Crystal & Case & Method & Remark & Result \\
\hline
silicon dangling bond with three oxygen back bonds near the interface between SiO$_{2}$ and the polar surfaces of 4H-SiC & 4.6 Å into the amorphous SiO2 from interface 1, the Si face, (0001), of 4H-SiC against SiO2, total charge 0, reaction: Si• + H2 → Si-H + H & r2SCAN & one path at one site in one model; only H's modes are counted; the same calculation in HSE06 missed its lab check & ΔE$_{ZPE}$‡ (forward, H) -0.112 eV; ΔE$_{ZPE}$‡ (forward, D) -0.080 eV; ΔE$_{ZPE}$,rev (H) -0.057 eV; zero-point energy correction to the reverse barrier for deuterium -0.040 eV; ZPE correction to ΔE$_{rxn}$ with ordinary hydrogen (protium) -0.055 eV; zero-point energy contribution to ΔE of reaction, with deuterium -0.039 eV \\
initially bare Ge(100), with buckled dimers (p(2×2)), after adsorbing 6.3 H per nm² & reaction 1/2 H2(g) → H(surface), 1.28 nm² cell & HSE06//r2SCAN+rVV10 & r2SCAN+rVV10 missed its lab check on metals & average reaction energy from zero to this coverage -0.65 eV; ΔE$_{r}$ averaged over the coverage interval starting at 4.7 nm⁻² and ending at this coverage -0.69 eV \\
decomposition of surface-bound SiH$_{3}$Br to surface-bound SiH$_{2}$Br and hydrogen adatom on Mo(111) & - & RPBE//rev-vdW-DF2 & it probably has a faster way to split & E$_{TS}$ − E$_{IS}$, with the adsorbed reactant as initial state 0.03 eV; E$_{a}$,app (from the gas-phase reactant) -1.24 eV \\
diamond cubic silicon & Ga-vacancy complex, charge -1, spin 1, about C3v symmetry, nucleus: Si with 4 Si at 2.36 to 2.37 Å, 3.98 Å from the atom with the most spin, mean of 3 alike & PBEsol on HSE06 geometries & the isotropic part lacks core polarization & isotropic HFCC of ²⁹Si -9.80 MHz; anisotropic HF interaction constant b for ²⁹Si (defined by A∥ = a + 2b) -1.51 MHz \\
gas-phase dissociative electron attachment e⁻ + 1-C6H12 → CH3CH2CH2CHCHCH2 + H⁻ & parent molecule: 1-hexene & B2GP-PLYP-D3(BJ)//ωB97X-D3(BJ) & not checked against measurements & 0 K thermochemical threshold energy 3.01 eV \\
surface reaction Ti(NH$_{3}$)Cl(ads) → Ti(HCl)(NH$_{2}$)(ads) on TiN(100) with N/Ti termination & - & optB88-vdW//rev-vdW-DF2 & the same calculation in rev-vdW-DF2 missed its lab check & E$_{TS}$ − E$_{IS}$, with the adsorbed reactant as initial state 1.87 eV \\
alpha-quartz silicon dioxide & Si-site B neighboring Si-site B, charge -1, C1 symmetry, atom: the defect's B with the longer distance to its nearest O, with 4 O as neighbours & r2SCAN & - & on-site force constant along the stiffest axis (all other atoms fixed) 31.4 eV/Å²; on-site IFC (intermediate axis, other atoms fixed) 28.6 eV/Å²; self-force constant along the softest principal axis with the rest of the lattice frozen 16.4 eV/Å² \\
wurtzite ZnO containing 8.33 at.% calcium relative to total cations & 0 GPa, Zn$_{44}$Ca$_{4}$O$_{48}$ quasirandom supercell, single configuration & PBEsol & not checked against measurements & unit-cell edge length a 3.272 Å; c-axis lattice parameter 5.229 Å \\